DFT results

We ran PET-OMat-S (machine-learned potential) on tetragonal InZn2 (I4/mmm, no. 139) and found that its elastic stiffness coefficient c11 is 60.67 GPa, its elastic stiffness coefficient c12 is 35.33 GPa, its elastic stiffness coefficient c13 is 31.39 GPa, its elastic stiffness coefficient c33 is 76.97 GPa and its elastic stiffness coefficient c44 is -3.86 GPa.
We ran PET-OMAD-S (machine-learned potential) on rhombohedral HfHgTe2 (R-3m, no. 166) and found that its elastic stiffness coefficient c11 is 43.51 GPa, its elastic stiffness coefficient c12 is 8.88 GPa, its elastic stiffness coefficient c13 is 4.28 GPa, its elastic stiffness coefficient c33 is 22.89 GPa and its elastic stiffness coefficient c44 is -1.33 GPa.
When tetragonal Ba2AuInO4 (P4/mmm, no. 123) is calculated with DFT-PBEsol (remark: doubtful: the cell is unstable against strain in DFT), the elastic stiffness coefficient c11 is 165.5 GPa, the elastic stiffness coefficient c12 is 54.24 GPa, the elastic stiffness coefficient c13 is 50.09 GPa, the elastic stiffness coefficient c33 is 204.4 GPa and the elastic stiffness coefficient c44 is -20.48 GPa.
We ran DFT-PBEsol on RbZnSb (F-43m) (remark: doubtful: the cell is unstable against strain in DFT) and found that its elastic stiffness coefficient c11 is 74.90 GPa, its elastic stiffness coefficient c12 is 8.52 GPa and its elastic stiffness coefficient c44 is -9.03 GPa.